DFT results

| formula | space group | case | method | heat of solution of Pd on V's site [eV] | heat of solution of Pd on V's site at saturation [eV] | change of volume by one atom of Pd on V's site [Å³] | binding energy of Pd on V's site with a vacancy [eV] |
|---|---|---|---|---|---|---|---|
| trigonal V2C (vanadium hemicarbide) | No. 164 | dilute Pd solute | DFT (r2SCAN) | 1.84 | 2.17 | 2.2 | 1.51 |